DFT results

## Hf3Sc3Mn2Ru4 [No. 139]
vdW-DF2 results
density of states within about 0.4 eV of the Fermi level: 0.768 states/eV per atom
spin polarisation near the Fermi level: -47.76 %
largest spin moment on one atom: 1.463 μB

## Au6In3Sb2 [No. 14]
DFT-HSE06 results
density of states within about 0.4 eV of the Fermi level: 0.273 states/eV per atom